the gas-phase dissociative electron attachment e⁻ + GaMe2(SiMe3) → GaMe(SiMe3) + CH3⁻ by B2GP-PLYP-D3(BJ)//ωB97X-D3(BJ) (remark: not checked against measurements) → 0 K thermochemical threshold energy 3.10 eV
amorphous HfO2 with 6.7 OH per nm², (cyclopentadienyl)tris(dimethylamido)hafnium adsorbed on a full inhibitor layer of trichloro(propyl)silane (bound by Si(nPr)Cl3 + H* → SiC3H7Cl2* + HCl; 2.5 per nm²), less one molecule per cell,, 1.19 nm² cell by transition-state theory on r2SCAN+rVV10 (remark: not checked against measurements; one patch of a glass that a learned potential made; with estimated vibrations) → Arrhenius E_des for intact molecular desorption at 250 °C 0.96 eV, log10 of the pre-exponential for desorption of the adsorbed molecule without reaction, in s⁻¹, at 250 °C 19.1, 150 °C rate constant for desorption as the intact molecule, as log10(k/s⁻¹) 7.6, 250 °C rate constant for desorption as the intact molecule, as log10(k/s⁻¹) 9.8, 350 °C rate constant for desorption as the intact molecule, as log10(k/s⁻¹) 11.3
the reaction Al(CH3)2ClI* → Al(CH3)2I* + Cl* on Al/Sc-terminated Al3Sc(111) by harmonic transition-state theory on rev-vdW-DF2 (remark: this method missed its lab check on barriers) → lg(k_fwd/s⁻¹) at 200 °C 9.1, lg(k_fwd/s⁻¹) at 300 °C 9.6, lg(k_fwd/s⁻¹) at 400 °C 10.0, log10 of the reverse rate coefficient in s⁻¹ per surface site at 300 °C, for unit coverages of the reacting species 8.0
an O vacancy in amorphous InGaZnO4 (cooled at 270 K/ps), mean over 4 sites with 2 In + 1 Ga around the O site by DFT-HSE06 (remark: a learned potential made the glass; probably too shallow; leaves out levels buried in the valence band; some of its traps are shallow in r2SCAN, and may ionise in a larger cell) → occupied Kohn–Sham defect level relative to the CBM, q = 0 -1.60 eV
RhAl/Al₀.₆₇Sc₀.₃₃N/RhAl stack in short circuit ((0001)-oriented wurtzite film, Al-terminated (001) electrodes), film thickness: 8 cation planes, alloy order: zigzag minority-cation chains, electrodes: CsCl-type RhAl strained to the film, interfaces: abrupt, single domain by RPBE on r2SCAN+rVV10 geometries (remark: not checked against measurements; the electrode is strained by up to 5.3%) → out-of-plane internal field E_int in the film (positive if parallel to the polarization) 5.9 MV/cm
amorphous indium gallium zinc oxide with an atomic ratio of In:Ga:Zn = 5:1:3, O atom (neighbours Zn at 2.11 Å (which has 4 O), In at 2.12 Å (5 O), Zn at 2.20 Å (5 O), In at 2.32 Å (5 O); 2.54 Å from the defect) at an O vacancy (charge +2; the missing O was bonded to 3 In; nearest metals In at 2.3 Å, In at 2.6 Å, In at 2.6 Å, Zn at 2.9 Å and In at 2.9 Å) by LAK with a full core hole on r2SCAN geometries (remark: such values missed their lab check; a learned potential made the glass) → O K-edge XANES onset shift (same atom, with defect minus without) -0.34 eV, defect-induced shift of the same atom's O K-edge absorption centroid 0.05 eV
wurtzite Al0.75Sc0.25N with Y on 8.33% of the cation sites, (0001) film at +2% biaxial strain, one quasi-random Al32Sc12Y4N48 cell, uniform polarization reversal through the layered hexagonal structure by DFT-PBEsol (remark: not checked against measurements) → polarization reversal barrier 120.4 meV per formula unit, energy difference between the reversed and initial states at fixed dopant positions 12.0 meV per formula unit
gaseous Cu(OH)(dmap)⁺, triplet, cation of: (1-dimethylamino-2-propoxo)(hydroxo)copper by ωB97M-V//ωB97X-D3(BJ) (remark: the singlet is spin-contaminated, so the true gap is probably about twice this; a ground state's spin is unsure; the ion is at best metastable) → ΔE_elec(singlet − triplet) 0.05 eV
CH₃NC(CH₃)N on Ru/Si-terminated RuSi(110) (CsCl prototype) by rev-vdW-DF2 (remark: this method missed its lab check) → E_form (ref. CH₄(g), NH₃(g), H₂(g)) 3.03 eV
alpha-quartz silicon(IV) oxide, substitutional Al impurity at the Si site, charge 0, spin 1/2, about C1 symmetry, nucleus: Al with 4 O at 1.69 to 1.83 Å, part of the defect, 1.83 Å from the atom with the most spin by PBEsol on HSE06 geometries (remark: HSE06, which gave the structure, may spread the hole too far; the isotropic part lacks core polarization) → ²⁷Al isotropic hyperfine coupling constant -21.9 MHz, axial hyperfine coupling constant b of ²⁷Al with A∥ = a + 2b 0.30 MHz
atomic Cl adsorbed on Si-terminated hexagonal MoSi2(10-11) by optB88-vdW//rev-vdW-DF2 (remark: the same calculation in rev-vdW-DF2 missed its lab check on binding energies) → ΔG_ads (harmonic approximation, 200 °C, 10 Pa) -2.55 eV, ΔG_ads (harmonic approximation, 300 °C, 10 Pa) -2.34 eV, ΔG_ads (harmonic approximation, 400 °C, 10 Pa) -2.13 eV
gas-phase reaction AsH2(iBu) → AsH3 + Me2C=CH2 by r2SCAN-D4//PBE0-D3(BJ) (remark: not checked against measurements) → enthalpy of activation at 298 K (one step) 232.7 kJ/mol
COH on the Si-terminated (111) surface of CoSi₂ by optB88-vdW//rev-vdW-DF2 (remark: the same calculation in rev-vdW-DF2 missed its lab check) → E_form (ref. CH₄(g), H₂O(g), H₂(g)) 2.24 eV
bare W(110) surface, trimethylaluminium adsorbed on a full inhibitor layer of (dimethylamino)trimethylsilane (bound by SiMe3(NMe2) → SiC5H14N* + ½ H2; 2.0 per nm²), lateral cell area: 1.48 nm² by optB88-vdW//r2SCAN+rVV10 (remark: not checked against measurements) → molecular adsorption energy (negative if bound) -0.57 eV
Si(100)-(2×1), with one F on each dimer atom, recoil ejection of SiF from the surface, kick 25° from the outward normal at a random open azimuth to the group SiF as a whole, which has 3 Si-Si bonds to the surface and whose Si lies 1.51 Å below the highest atom, 1.18 nm² cell at 0 K, one trajectory after a recoil of 8.762 eV by r2SCAN molecular dynamics → kinetic energy of the SiF centre-of-mass motion normal to the surface after 125.2 fs 0.62 eV, kinetic energy of the SiF centre-of-mass motion normal to the surface after 159.79 fs 0.46 eV, kinetic energy of the SiF centre-of-mass motion normal to the surface after 199.02 fs 0.37 eV
an O vacancy in amorphous In-Ga-Zn oxide (In:Ga:Zn = 1:4:1), Fermi level at the conduction band minimum, against ½O2 by DFT-HSE06 (remark: a learned potential made the glass; not checked against measurements; some of its traps are shallow in r2SCAN, and may ionise in a larger cell) → std. dev. of formation energy over sites, q = 0 0.37 eV
RuCpEt(CO)2 adsorbed on 4H-SiC(0001), with one OH on each top Si atom, adsorbed without dissociation, 1.02/nm² by r2SCAN+rVV10 (remark: an idealized termination) → shortest donor-H-to-acceptor distance in O-H···O hydrogen bonds from the surface 2.24 Å
a free-standing (101) film of 8 cation layers cut from polar orthorhombic (Pca21) Hf0.5Zr0.5O2, polar axis c, Hf and Zr in alternate planes, with 1 × (OH⁻ added on the positive face and H⁺ added on the negative face) per 37 Å² cell by r2SCAN on r2SCAN+rVV10 geometries (remark: not checked against measurements) → specific surface energy (mean of both faces, relative to the crystal and free H2O at 0 K) 1.26 J/m², energy with respect to the bulk monoclinic (P21/c) phase and isolated H₂O at 0 K 416.0 meV per cation, energy of the uncleaved crystal above the bulk monoclinic phase (space group P21/c) 54.6 meV per cation, energy of reaction of the pristine film with H₂O, per charge pair formed on its faces (negative if exothermic) -3.181 eV
bulk YF3 (space group Pnma), etch reaction YF3(s) + HNMe2(g) → YF2(NMe2)(g) + HF(g) by HSE06-D3(BJ)//r2SCAN+rVV10 (remark: only r2SCAN+rVV10 has a lab check's verdict) → energy change of the overall reaction per etched atom 5.82 eV
the reaction H2* + F* → HF* + H* on Mo/N-terminated β-Mo2N(001) by harmonic transition-state theory on rev-vdW-DF2 (remark: this method missed its lab check on barriers) → lg(kf/s⁻¹) at 200 °C, site-normalised, unit coverages 1.6, lg(kf/s⁻¹) at 300 °C, site-normalised, unit coverages 3.8, lg(kf/s⁻¹) at 400 °C, site-normalised, unit coverages 5.3, log10 of the reverse rate coefficient in s⁻¹ per surface site at 300 °C, for unit coverages of the reacting species 11.8
V_O + H near the HfO₂/Si(001) interface, 0.3 Å into the amorphous HfO2 from interface 1, the upper (001) face of Si against HfO2 by TASK (remark: one site in one model; a metastable level in HSE06; the passivant doesn't stay bonded at the defect; the defect moves or rebonds away from this site; its depth differs with its charge; the same calculation in HSE06 missed its lab check) → +2/+1 trap level above the silicon valence band edge 0.12 eV
aqueous conversion of [VO2(C2H4NO2)(H2O)] (distorted trigonal bipyramidal, singlet, ligand bound by 1 amine N and 1 carboxyl O) to [VO2(C2H4NO2)(H2O)2] (octahedral, singlet, ligand bound by 1 amine N and 1 carboxyl O), balanced by liquid water; ligand, in any protonation state: glycinate by r2SCAN-D4/SMD//B3LYP-D4 with no outer waters (remark: not checked against measurements) → standard Gibbs energy change (ΔG°, 25 °C) 11.6 kJ/mol
the Σ85 (760)[001] symmetric tilt grain boundary in fcc Ir by DFT-r2SCAN (remark: a lower structure may exist; may depend on the cell's size) → radius of the largest sphere that contains no nucleus 2.05 Å
Ta(NH₂)(HF)F₃ adsorbed on the N termination of epsilon-TaN(101̄1) by rev-vdW-DF2 → smallest bond length between Ta of the adsorbate and N of the surface 2.11 Å, shortest bond from adsorbate Ta to surface Ta 2.79 Å, smallest bond length between F of the adsorbate and Ta of the surface 2.08 Å, smallest bond length between N of the adsorbate and Ta of the surface 2.19 Å, length of the longest Ta-F bond within the adsorbed species 2.49 Å, adsorbate F–H bond length 0.95 Å